Q: What does DFT-r2SCAN give for Ta4Mo5 (I4/mmm, #139)?
A: The reflectivity (450 nm) is 58 %, the reflectivity (550 nm) is 56 %, the reflectivity (633 nm) is 60 % and the reflectivity (650 nm) is 61 %.

Q: What does DFT-r2SCAN give for Ba2MgPd2 (C2/m, #12)?
A: The reflectivity (450 nm) is 40 %, the reflectivity (550 nm) is 45 %, the reflectivity (633 nm) is 46 % and the reflectivity (650 nm) is 46 %.

Q: What does DFT-r2SCAN give for CaPd3B (Cmcm, #63)?
A: The reflectivity (450 nm) is 50 %, the reflectivity (550 nm) is 57 %, the reflectivity (633 nm) is 54 % and the reflectivity (650 nm) is 53 %.

Task: estimate the r2SCAN+rVV10 result for Ba2NiCuSb2 (P-6m2, #187).
Answer: reflectivity (450 nm) 26 %, reflectivity (550 nm) 38 %, reflectivity (633 nm) 35 % and reflectivity (650 nm) 35 %

Q: What does DFT-r2SCAN give for Ca4Ni2CuC5 (C2/m)?
A: The reflectivity (450 nm) is 28 %, the reflectivity (550 nm) is 31 %, the reflectivity (633 nm) is 32 % and the reflectivity (650 nm) is 34 %.

Q: What does DFT-r2SCAN give for Li5Au2Tl (I4/mmm, #139)?
A: The reflectivity (450 nm) is 81 %, the reflectivity (550 nm) is 85 %, the reflectivity (633 nm) is 84 % and the reflectivity (650 nm) is 83 %.

Q: What does DFT-r2SCAN give for Sc4GeC2S (P-6m2, #187)?
A: The reflectivity (450 nm) is 37 %, the reflectivity (550 nm) is 45 %, the reflectivity (633 nm) is 46 % and the reflectivity (650 nm) is 46 %.

Task: estimate the DFT-r2SCAN result for IrPdZnSn (I-4m2, #119).
Answer: reflectivity (450 nm) 43 %, reflectivity (550 nm) 48 %, reflectivity (633 nm) 50 % and reflectivity (650 nm) 51 %

Task: estimate the DFT-r2SCAN result for La3Ir4Sn4 (I-43m, #217).
Answer: reflectivity (450 nm) 49 %, reflectivity (550 nm) 50 %, reflectivity (633 nm) 54 % and reflectivity (650 nm) 54 %

Task: estimate the DFT-r2SCAN result for PdPt8B5 (C2/m).
Answer: reflectivity (450 nm) 46 %, reflectivity (550 nm) 47 %, reflectivity (633 nm) 49 % and reflectivity (650 nm) 50 %

Q: What does DFT-r2SCAN give for SrPd2Al (P63/mmc)?
A: The reflectivity (450 nm) is 39 %, the reflectivity (550 nm) is 50 %, the reflectivity (633 nm) is 64 % and the reflectivity (650 nm) is 66 %.

Task: estimate the DFT-r2SCAN result for BaMgAgSn2 (I-4m2, #119).
Answer: reflectivity (450 nm) 45 %, reflectivity (550 nm) 46 %, reflectivity (633 nm) 45 % and reflectivity (650 nm) 44 %

Q: What does DFT-r2SCAN give for BiTh2N2 (I4/mmm, #139)?
A: The reflectivity (450 nm) is 30 %, the reflectivity (550 nm) is 21 %, the reflectivity (633 nm) is 15 % and the reflectivity (650 nm) is 14 %.

Q: What does DFT-r2SCAN give for Pd4Cu3Si (I4/mmm, #139)?
A: The reflectivity (450 nm) is 51 %, the reflectivity (550 nm) is 59 %, the reflectivity (633 nm) is 63 % and the reflectivity (650 nm) is 64 %.

Task: estimate the DFT-r2SCAN result for Sr2MgGa3Al4 (P-4m2, #115).
Answer: reflectivity (450 nm) 62 %, reflectivity (550 nm) 59 %, reflectivity (633 nm) 58 % and reflectivity (650 nm) 58 %

Task: estimate the DFT-r2SCAN result for Sr3Mg3Ag8 (Immm, #71).
Answer: reflectivity (450 nm) 75 %, reflectivity (550 nm) 78 %, reflectivity (633 nm) 79 % and reflectivity (650 nm) 79 %

Q: What does DFT-r2SCAN give for Ti2NbC3 (Pnma, #62)?
A: The reflectivity (450 nm) is 46 %, the reflectivity (550 nm) is 42 %, the reflectivity (633 nm) is 38 % and the reflectivity (650 nm) is 37 %.

Q: What does DFT-r2SCAN give for Ba2AgIn3Al4 (P-4m2)?
A: The reflectivity (450 nm) is 59 %, the reflectivity (550 nm) is 58 %, the reflectivity (633 nm) is 60 % and the reflectivity (650 nm) is 59 %.

Task: estimate the DFT-r2SCAN result for Rh5Pt3 (Cmmm, #65).
Answer: reflectivity (450 nm) 77 %, reflectivity (550 nm) 80 %, reflectivity (633 nm) 81 % and reflectivity (650 nm) 81 %

Q: What does DFT-r2SCAN give for Ce2YRu2 (C2/c, #15)?
A: The reflectivity (450 nm) is 53 %, the reflectivity (550 nm) is 53 %, the reflectivity (633 nm) is 52 % and the reflectivity (650 nm) is 53 %.

Q: What does DFT-r2SCAN give for Ca2Pd2Zn (C2/c)?
A: The reflectivity (450 nm) is 44 %, the reflectivity (550 nm) is 56 %, the reflectivity (633 nm) is 62 % and the reflectivity (650 nm) is 62 %.

Task: estimate the DFT-r2SCAN result for FePd4Au3 (P4/mmm).
Answer: reflectivity (450 nm) 54 %, reflectivity (550 nm) 59 %, reflectivity (633 nm) 65 % and reflectivity (650 nm) 66 %

Q: What does DFT-r2SCAN give for Sr2Cu4GeAs3 (P-4m2, #115)?
A: The reflectivity (450 nm) is 36 %, the reflectivity (550 nm) is 32 %, the reflectivity (633 nm) is 41 % and the reflectivity (650 nm) is 43 %.

Task: estimate the DFT-r2SCAN result for Pd5Cu7 (C2/m, #12).
Answer: reflectivity (450 nm) 54 %, reflectivity (550 nm) 61 %, reflectivity (633 nm) 64 % and reflectivity (650 nm) 65 %